When the (Mg_Al–Si_Al) defect complex in aluminium nitride (charge +1, spin 1/2, about C1 symmetry, nucleus: Al with 4 N at 1.86 to 1.91 Å, 1.91 Å from the atom with the most spin) is calculated with PBEsol on HSE06 geometries, the quadrupole coupling eQVzz/h of ²⁷Al is 4.42 MHz and the net spin on the atom (in its Voronoi cell) is 0.000 electrons.

When the (Mg_Al–Mg_Al) defect complex in θ-aluminium oxide (C2/m) (charge +1, spin 3/2, on the Al site with 4 O at a mean 1.77 Å and the Al site with 6 O at a mean 1.93 Å, about C1 symmetry, nucleus: Al with 6 O at 1.88 to 1.93 Å, 1.88 Å from the atom with the most spin) is calculated with hybrid DFT (HSE06), the quadrupole coupling eQVzz/h of ²⁷Al is 2.06 MHz, the field-gradient asymmetry η is 0.48, the net spin on the atom (in its Voronoi cell) is -0.006 electrons, the net s spin on the atom (in its PAW sphere) is -0.002 electrons, the net p spin on the atom (in its PAW sphere) is -0.005 electrons and the net d spin on the atom (in its PAW sphere) is -0.002 electrons.